At the DFT (r2SCAN) level, ordered Hf₀.₅Zr₀.₅O₂(100) (Cmmm, orthorhombic) (terminated by O over HfZrO₂) shows a surface energy of 1.17 J/m2.